Ta₂PdS₆ (C2/m) by r2SCAN+rVV10 with HSE06 band edges → p-type doping limit above the VBM -0.34 eV, n-type pinning energy below the conduction band minimum -1.01 eV